Calculated properties

formula & symmetry & system & observed & theory & theoretical band gap [eV] \\
\hline
wurtzite zinc monoxide & - & -2.25% biaxial strain in the (10-10) plane, other dimensions held & unstrained ZnO (wurtzite, P63mc): band gap = 3.37 eV (bulk) & PBEsol & 0.75 \\
RbNa$_2$BN$_2$ & No. 139 & on the lattice of KNa2BN2 & - & rev-vdW-DF2 & 2.30 \\